DFT-PBEsol predicts that the band of the Si-O stretch of OH bonded to Si (mixed with the motion of the slab's own bonds; 4 modes per cell) on α-cristobalite SiO2(101) with OSi(CH3)3 and OH surface densities of 2.4 and 2.4 nm⁻², respectively (1.6 nm² cell) (remark: one of several forms of this termination) has a mean length of the stretching bonds of 1.630 Å. rev-vdW-DF2 gives the band of the antisymmetric C-H stretch of CH3 bonded to Ge (2 modes per cell) at the reacting site after the step SiH3CH3(g) → SiH3* + CH3* (at the two atoms of one dimer (bare Ge and bare Ge)) on otherwise H-passivated Si(001)-(2×1) surface (2.4 nm² cell) (remark: the product may have lower forms) a mean length of the stretching bonds of 1.100 Å. DFT-PBEsol predicts that the band of the antisymmetric C-F stretch of CF bonded to C and two F (mixed with the skeletal bend at C bonded to C and three F; the lower in wavenumber of 2 such; one mode per cell) at the reacting site after the step OH* + CF3COOH → O2CCF3* + H2O on hydroxylated monoclinic HfO2(-111) with terminal and bridging OH densities of 2.3 and 2.3 nm⁻² respectively (1.3 nm² cell) (remark: the product may have lower forms) has a mean length of the stretching bonds of 1.351 Å. DFT-PBEsol predicts that the band of the symmetric N-H stretch of NH2 bonded to Si (one mode per cell) at the reacting site after the step N-H* + MoF6 → N-MoF5* + HF on β-Si3N4(0001) covered with NH2 (6.0 nm⁻²) and NH (6.0 nm⁻²) (1.5 nm² cell) (remark: the product may have lower forms) has a mean length of the stretching bonds of 1.022 Å. DFT-PBEsol predicts that the band of the O-H stretch of hydrogen-bonded OH bonded to two Al and Hf (2 modes per cell) at the reacting site before the step O-H* + O-HfCl3* → (O)2HfCl2* + HCl (earlier: HfCl4 binds at O-H and loses Cl as HCl) on hydroxyl-covered (0001) face of alpha-Al2O3 with 15.3 bridged OH groups/nm² (1.4 nm² cell) has a mean length of the stretching bonds of 1.003 Å.